When the Ga(CH3)3 + GeH4 → GaH(CH3)2 + GeH3CH3 ligand-exchange transition state in the gas phase (reaction path with spin multiplicity 1) is calculated with ωB97X-D3(BJ), the forming Ge–C bond length is 2.36 Å and the Mayer bond order between the bond-forming Ge and C atoms is 0.50.